Calculated properties

[harmonic transition-state theory on RPBE//rev-vdW-DF2] the reaction N2O* → N2* + O* on Ru(0001) precovered with 9.8 CO per nm², 1.02 nm² cell: base-10 logarithm of the per-site reverse rate constant in s⁻¹ at 300 °C and unit coverages = -15.4, log₁₀ of the reaction probability per gas-surface collision at 300 °C, without blocking by the layer = -12.8